First-principles data

## tetragonal Sr$_2$IrPt$_3$In$_4$ in P-4m2, fixed Sr$_2$IrPt$_3$Al$_4$ cell
DFT-PBEsol results
incompressibility: 191 GPa

## triclinic Mg$_2$MnTeO$_6$ in P1, ferromagnetic alignment
DFT-PBEsol results
highest spin moment of any atom: 4.369 Bohr magnetons

## IrNi4 in I4/mmm
DFT-PBEsol results
magnetic moment per atom: 0.3 μ_B/atom

## tetragonal CsLiZnTe$_2$ in I-4m2
DFT-HSE06 results
electron effective mass: 0.21 m₀

## SrCO3 in R32
DFT-HSE06 results
density: 3.353 g/cc
avg. NN distance r$_{NN}$: 1.535 Å
unit-cell parameter a: 5.165 Å
lattice parameter c: 9.493 Å
average Sr-site bond length (6 nearest neighbors): 2.531 Å
lab value: SrCO3 (strontianite, Pnma): density 3.7 g/cm³

## CaY2ZrO6 in R3, +6.75% shear strain between [0001] and [11-20]
HSE06+BSE results
binding energy E$_b$ of the lowest-energy direct exciton: 1.009 eV
energy of the first bright exciton: 5.459 eV
n at 589 nm including e–h interaction: 2.060

## hexagonal Ni$_3$In in P6$_3$/mmc, [0001] axis strained uniaxially by -2.4%
DFT (LDA) results
density of states within about 0.2 eV of the Fermi energy: 1.225 states/eV per atom
spin polarization near the Fermi level: -18.47 %
highest spin moment of any atom: 0.107 Bohr magnetons

## Ca2BiI in P3m1
DFT (LDA) results
C11: 45.60 GPa
C12: 19.46 GPa
C13: 20.94 GPa
C33: 53.75 GPa
C44: -1.39 GPa

## triclinic Sc$_2$Si$_4$O$_{11}$ in P-1
SCAN results
calculated E$_g$: 4.8 eV

## NaSbTe2 in C2/c
DFT (LDA) results
remark: without LO-TO splitting
highest-frequency Γ mode without LO–TO splitting: 191 cm^-1

## trigonal Ta$_2$HfS$_4$Te$_2$ in P3m1
r2SCAN+D3(BJ) results
E$_{form}$: -1.0 eV/atom

## orthorhombic ZnP$_2$ in Pna2$_1$
DFT-r2SCAN results
electron effective mass: 0.48 m₀

## tetragonal TaNb$_2$Mo$_{13}$ in P4/mmm
DFT-HSE06 results
remark: doubtful
density of states within about 0.4 eV of the Fermi energy: 0.357 states/eV per atom

## tetragonal CsK$_2$OCl in P4/mbm
DFT (LDA) results
volume: 26 A^3/atom

## tetragonal FeRh$_4$ZnSn$_2$ in P4/mmm
DFT-r2SCAN results
remark: not the ground state
volume: 15 A^3/atom

## VMoSi in Pnma
PET-OMat-S (machine-learned potential) results
E$_{form}$: -0.3 eV/atom

## MgCu2SiSe4 in Pmn21, +1% uniaxial strain along [010], other dimensions held
DFT-HSE06 results
avg. NN distance r$_{NN}$: 2.361 Å
shortest Se–neighbor distance in the first coordination shell: 2.288 Å
longest Se–neighbour distance in the first coordination sphere: 2.619 Å

## cubic Sr$_2$FeZnO$_6$ in Fm-3m
DFT-r2SCAN results
magnetic moment per atom: 0.4 μ_B/atom

## monoclinic Au$_7$Ag$_2$In$_2$ in C2/m, [001] axis strained uniaxially by +0.5%
TM results
density of states within about 0.4 eV of the Fermi energy: 0.298 states/eV per atom

## monoclinic CoNi$_5$ in C2/m, ε$_{biax}$ = -2% in the (001) plane
MEAM (force field) results
E$_{strain}$: 12.19 meV/atom
average in-plane normal stress (+ tensile, − compressive): -9.428 GPa

## tetragonal Pb$_2$TiO$_4$ in I4/mmm, at 12 GPa
evGW0@PBEsol results
calculated E$_g$: 2.1 eV

## tetragonal Cu$_3$Sn in I4/mmm
DFT-r2SCAN results
E$_{form}$: 0.1 eV/atom
lab value: Cu3Sn (ε): formation enthalpy -31 kJ/mol (298 K)

## orthorhombic Cu$_2$ZnGaTe$_4$ in Ama2
DFT-r2SCAN results
density: 5.943 g/cc
avg. NN distance r$_{NN}$: 2.561 Å
unit-cell parameter a: 8.439 Å
length of lattice vector b: 8.522 Å
lattice parameter c: 12.01 Å

## monoclinic Rb$_2$K$_2$AuBr$_2$Cl in P2/m
DFT-PBEsol results
electron effective mass: 0.70 m₀

## tetragonal TiMnIrNi in P4$_2$/mmc
PET-OMat-S (machine-learned potential) results
E$_{form}$: -0.5 eV/atom

## Cd2MnPN4 in Fmm2
DFT-HSE06 results
volume: 12 A^3/atom

## orthorhombic Cs$_3$AgGe$_4$ in Pmmn
DFT-PBEsol results
lowest Γ-point phonon frequency excluding acoustic modes (imaginary reported as negative): 20.34 cm^-1

## AgCuIn in I4/mmm
DFT-r2SCAN results
E$_{form}$: 0.1 eV/atom

## orthorhombic MgRuGa in Amm2
PET-MAD-S 1.6 (machine-learned potential) results
lowest Γ-point phonon frequency excluding acoustic modes (imaginary reported as negative): 75.47 cm^-1

## ZnSiO3 in Ibam, +2% uniaxial strain along [001]
DFT-PBEsol results
E$_{strain}$: 3.102 meV/atom
uniaxial stress (+ tensile, − compressive): 3.599 GPa

## monoclinic CuAg$_2$Sn$_4$ in C2/m
DFT-PBEsol results
lowest Γ-point phonon frequency excluding acoustic modes (imaginary reported as negative): 52.21 cm^-1

## trigonal Eu$_2$H$_3$Cl in P-3m1, ε$_{biax}$ = +0.8% in the (0001) plane
DFT-r2SCAN results
volume: 16 A^3/atom